formula, symmetry, system, method, result
Sn4S3Se3Te2, Pm, -, r2SCAN+D3(BJ), lattice parameter a 6.611 Å; b lattice parameter 3.824 Å; c 12.60 Å
In4PAs3, Cm, "(010) facet, 6.4 Å film", DFT-PBEsol, ionization energy 5.0 eV